DFT results

When Ga4TeSe2S in P3m1 (P3m1 atomic arrangement with 0% mixed pairs) is calculated with PBE+D3(BJ), the energy relative to the P3m1 order with 25% unlike pairs is 0.248 meV/atom.
We ran SevenNet-l3i5 (machine-learned potential) on L12 Co3Pt (P = 5 GPa) and found that its volume is 11.9 Å³/atom.